First-principles data

r²SCAN+DMFT at 600 K with a fixed double counting predicts that Co<sub>4</sub>Ga<sub>3</sub>Ge in Im-3m, #229 (double counting: fixed, bands: r2scan, kelvin: 600, wavelength: 5000) has a paramagnetic gap from the DMFT optics calculation of 0.0 eV and a DMFT reflectance at 5000 nm of 91 %.

r²SCAN+DMFT at 600 K with no U on the anions gives Ti<sub>5</sub>CN<sub>4</sub> in C2/m, #12 (double counting: following, bands: r2scan, kelvin: 600, wavelength: 5000) a paramagnetic gap from the DMFT optics calculation of 0.0 eV, a DMFT reflectance at 5000 nm of 94 %, an absorption coefficient at a wavelength of 5000 nm from dynamical mean-field theory of 55.2 per μm, a ratio of DMFT to DFT optical spectral weight up to 0.5 eV of 95 %, a solar-weighted absorptance of a smooth, flat surface from dynamical mean-field theory of 36 % and a visible light transmittance of a 10 nm metal film (DMFT) of 68 %.

PBEsol+DMFT at 600 K with no U on the anions and a fixed double counting predicts that CuFeO<sub>3</sub> in R-3, #148 (double counting: fixed, bands: pbesol, kelvin: 600, wavelength: 633) (remark: as a metal, which may be false) has a paramagnetic gap from the DMFT optics calculation of 0.0 eV, a DMFT reflectance at 633 nm of 50 %, an absorption coefficient at a wavelength of 633 nm from dynamical mean-field theory of 53.1 per μm, a ratio of DMFT to DFT optical spectral weight up to 0.5 eV of 94 %, a DMFT-calculated solar-weighted absorptance of the optically smooth metal of 45 % and a visible light transmittance of a 10 nm metal film (DMFT) of 40 %.

r²SCAN+DMFT at 600 K with a fixed double counting predicts that D019 Fe3Ge in P63/mmc (double counting: fixed, kelvin: 600, wavelength: 555) has a paramagnetic gap from the DMFT optics calculation of 0.0 eV, a DMFT reflectance at 555 nm of 56 %, an absorption coefficient at a wavelength of 555 nm from dynamical mean-field theory of 75.6 per μm, a ratio of DMFT to DFT optical spectral weight up to 0.5 eV of 76 %, a DMFT-calculated solar-weighted absorptance of the optically smooth metal of 39 % and a visible light transmittance of a 10 nm metal film (DMFT) of 24 %.

When FeCo (phase not stated) is measured, the band gap is 0 eV (metallic, no gap). r²SCAN+DMFT at 600 K with J = 1.1 eV and a fixed double counting gives CsCl-type FeCo (j: 1.1, double counting: fixed, bands: r2scan, kelvin: 600, wavelength: 5000) a paramagnetic gap from the DMFT optics calculation of 0.0 eV, a DMFT reflectance at 5000 nm of 83 %, an absorption coefficient at a wavelength of 5000 nm from dynamical mean-field theory of 27.5 per μm, a ratio of DMFT to DFT optical spectral weight up to 0.5 eV of 41 %, a DMFT-calculated solar-weighted absorptance of the optically smooth metal of 29 % and a visible light transmittance of a 10 nm metal film (DMFT) of 20 %.

r²SCAN+DMFT at 600 K with a fixed double counting predicts that Fe<sub>5</sub>Ge<sub>2</sub>B in I4/mcm, #140 (double counting: fixed, kelvin: 600, wavelength: 633) has a paramagnetic gap from the DMFT optics calculation of 0.0 eV, a DMFT reflectance at 633 nm of 50 %, an absorption coefficient at a wavelength of 633 nm from dynamical mean-field theory of 56.1 per μm, a ratio of DMFT to DFT optical spectral weight up to 0.5 eV of 82 %, a DMFT-calculated solar-weighted absorptance of the optically smooth metal of 46 % and a visible light transmittance of a 10 nm metal film (DMFT) of 31 %.

r²SCAN+DMFT at 600 K with a fixed double counting predicts that Mg3Fe8Cd in R3m (double counting: fixed, bands: r2scan, kelvin: 600, wavelength: 5000) has a paramagnetic gap from the DMFT optics calculation of 0.0 eV, a DMFT reflectance at 5000 nm of 86 %, an absorption coefficient at a wavelength of 5000 nm from dynamical mean-field theory of 31.9 per μm, a ratio of DMFT to DFT optical spectral weight up to 0.5 eV of 90 %, a solar-weighted absorptance of a smooth, flat surface from dynamical mean-field theory of 34.9 % and a visible light transmittance of a 10 nm metal film (DMFT) of 24 %.

In the lab, AlTi4N3 (P63/mmc) shows a band gap of 0 eV (a metal, no gap). PBEsol+DMFT at 600 K with no U on the anions predicts that AlTi<sub>4</sub>N<sub>3</sub> MAX phase (double counting: following, bands: pbesol, kelvin: 600, wavelength: 5000) has a paramagnetic gap from the DMFT optics calculation of 0.0 eV, a DMFT reflectance at 5000 nm of 75 %, an absorption coefficient at a wavelength of 5000 nm from dynamical mean-field theory of 17.2 per μm, a ratio of DMFT to DFT optical spectral weight up to 0.5 eV of 107 %, a DMFT-calculated solar-weighted absorptance of the optically smooth metal of 39.7 % and a visible light transmittance of a 10 nm metal film (DMFT) of 29 %.